Simulation summary

We ran r2SCAN+rVV10 on the band of the bend of OH bonded to two Hf (the 2nd highest in wavenumber of 7 such; one mode per cell) at the reacting site before the step O-H* + O-Hf(OH)3* → (O)2Hf(OH)2* + H2O (earlier: HfCl4 binds at O-H and loses Cl as HCl, then H2O replaces the grafted group's Cl with OH, releasing HCl (three times)) on hydroxylated monoclinic HfO2(-111), with 2.3 terminal OH and 2.3 bridging OH per nm² (1.3 nm² cell) (remark: such values missed their lab check in r2SCAN+rVV10) and found that its harmonic wavenumber is 961 cm-1 and its harmonic wavenumber with D in place of H is 693 cm-1.
When the band of the rock of CH3 bonded to Al (the lower in wavenumber of 2 such; 2 modes per cell) at the reacting site before the step O-H* + O-AlMe2* → (O)2AlMe* + CH4 (earlier: AlMe3 monomer binds at O-H and loses Me as CH4) on amorphous InGaZnO4 with 6.9 OH per nm² (1.2 nm² cell) is calculated with DFT-PBEsol (remark: such values missed their lab check in r2SCAN+rVV10; one small patch, and a learned potential made the glass), the harmonic wavenumber (intensity-weighted mean) is 581 cm-1.
We ran r2SCAN+rVV10 on the band of the symmetric N-H stretch of weakly hydrogen-bonded NH2 bonded to Ga (2 modes per cell) at the reacting site before the step N-H* + SiMe3(NMe2) → N-SiMe3* + HNMe2 on GaN(10-10), with one NH2 on each top Ga and one H on each top N (1.0 nm² cell) and found that its harmonic wavenumber (intensity-weighted mean) is 3394 cm-1 and its harmonic wavenumber with D in place of H is 2458 cm-1.
We ran rev-vdW-DF2 on the band of the symmetric N-H stretch of weakly hydrogen-bonded NH2 bonded to Hf and Si (2 modes per cell) at the reacting site after the step N-HfCl3* + N2H4 → N-HfCl2(NHNH2)* + HCl (earlier: HfCl4 binds at N-H and loses Cl as HCl) on β-Si3N4(0001) with 6.0 NH2/nm² and 6.0 NH/nm² (cell area 1.5 nm²) (remark: such values missed their lab check in r2SCAN+rVV10; the product may have lower forms) and found that its harmonic wavenumber (intensity-weighted mean) is 3326 cm-1.
When the band of the Si-O stretch of OH bonded to Si (mixed with the bend of OH bonded to Si; motion of the slab's own bonds; the lower in wavenumber of 2 such; 2 modes per cell) at the reacting site before the step O-MoCl4* + BEt3 → O-MoEtCl3* + BEt2Cl (earlier: MoCl5 binds at O-H and loses Cl as HCl) on (101)-oriented alpha-cristobalite SiO2 with 4.9 Q3 Si-OH surface sites per nm² (cell area 1.6 nm²) is calculated with DFT-PBEsol (remark: such values missed their lab check in r2SCAN+rVV10), the harmonic wavenumber (intensity-weighted mean) is 902 cm-1.
We ran r2SCAN+rVV10 on a loss peak (mostly the antisymmetric stretch of H bonded to Mo and Si) in the infrared difference spectrum (after less before, reacting groups only, field normal to the surface, 20 cm-1 line width) of the step SiH2* → SiH* + H* (earlier: SiH4 dissociates at its bond to H, then the fragment gives H to the face) on clean Mo(110) (cell area 1.1 nm²) (remark: such values missed their lab check in r2SCAN+rVV10; the product may have lower forms) and found that its harmonic wavenumber is 1046 cm-1.
When the complex formed by H in an interstitial position and H in an interstitial position (H(i)–H(i)) in gallium antimonide-I (charge 0, C1 but nearly Cs symmetry, local vibrational mode: the 3rd highest of 4, mainly a rattling of the whole H2 molecule) is calculated with PBEsol at r2SCAN's lattice, the harmonic wavenumber (64-site cell, one k-point) is 594 cm-1.
When the complex formed by a Si substitutional on Hf and an O vacancy defect (Si(Hf)–Vac(O)) in ordered Hf0.5Zr0.5O2 (No. 7) (polar orthorhombic phase, Hf and Zr in alternate (001) planes, charge +2, at a 3-fold site of O, C1 symmetry, local vibrational mode: the highest of 2, mainly a stretch of O-Si) is calculated with RPBE at r2SCAN's lattice (remark: its lab check passed, but had no case like this), the harmonic wavenumber is 818 cm-1.